DFT results

## Pd3Se4 (Fd-3m, No. 227), on the lattice of Mn3Se4
PBEsol+SOC results
density of states within about 0.4 eV of the Fermi level: 0.555 states/eV per atom

## Nb3TiSi2Sn2 (P-6m2)
OFR2 results
density of states within about 0.4 eV of the Fermi level: 0.534 states/eV per atom

## CoNi3Si4 (Pmc21), -1.5% biaxial strain in the (001) plane
rSCAN results
density of states within about 0.4 eV of the Fermi level: 0.264 states/eV per atom

## SrBi2S4 (R-3m, No. 166), R-3m order with 20% unlike pairs
rev-vdW-DF2 results
density of states within about 0.4 eV of the Fermi level: 0.578 states/eV per atom
energy relative to the R-3m order with 40% unlike pairs: 169.8 meV/atom